Computed values

When CoLa2Pd (Amm2, #38) is calculated with r2SCAN, the avg. Bader charge (La) is 1.19 e, the avg. Bader charge (Co) is -1.05 e and the avg. Bader charge (Pd) is -1.33 e.